ωB97M-V//r2SCAN+rVV10 gives the reaction [C4H11O2Si]* + Ru(tmm)(CO)3 → [C4H11O2Si]Ru(tmm)(CO)2* + CO (Ru(tmm)(CO)3 = tricarbonyl(trimethylenemethane)ruthenium) at a full inhibitor layer of butyltrihydroxysilane (bound by Si(nBu)(OH)3 + H* → SiC4H11O2* + H2O; 2.8 per nm²) on amorphous SiO2 with 4.1 OH per nm² (1.45 nm² cell) (remark: not checked against measurements; an unconfirmed saddle; one patch of a glass that a learned potential made; the slab has a lower form) a saddle-point energy relative to the isolated reactants of 0.84 eV and a reaction barrier from the adsorbed state of 1.60 eV.